DFT results

In10Pb3Te3 [P4/mmm]; r²SCAN+rVV10; free-carrier plasma frequency along the direction where it is highest: 6.19 eV; plasma frequency anisotropy (ω_p,max − ω_p,min): 4.05 eV